| Compound | Space group | Case | Theory | Remark | Result |
|---|---|---|---|---|---|
| Nb5Ag | Cmmm | +3% uniaxial strain along [100], other dimensions held | HSEsol | - | computed bandgap 0.00 eV |
| InSn3C3N | Pm | - | HSE | - | volume 15.8 Å3/atom |
| BaBi2LaPt2 | P-3m1 | - | HSE | without LO-TO splitting | maximum zone-center phonon frequency (no LO-TO splitting) 144 cm⁻¹ |
| Ba2CrO6Ta | Fm-3m | - | SevenNet-l3i5 (machine-learned potential) | not the ground state | volume 13.6 Å3/atom |